Computed values

crystal & case & method & remark & O 1s binding energy (referenced to the vacuum level of the adsorbate-free surface, calibrated to one measured line) [eV] & ΔBE(O 1s) vs. the substrate peak [eV] \\
\hline
hydroxylated alpha-phase Al$_{2}$O$_{3}$ (0001) with 15.3 × 10¹⁴ bridging OH groups per cm² & surface O atom (bonded to H and 2 Al, and to Hf of the adsorbate; donating 2 H bonds to O; level with the adsorbate-free surface's top heavy atom) beside the adsorbed product of the step O-Hf(NEtMe)3* + H2O → O-Hf(NEtMe)2(OH)* + HNEtMe (earlier: Hf(NEtMe)4 binds at O-H and loses NEtMe as HNEtMe), adsorbed at an areal density of 0.73/nm² & HSE06 ΔSCF on r2SCAN+rVV10 geometries & its lab check passed, but had no case like this; the product may have lower forms & 535.61 & 1.46 \\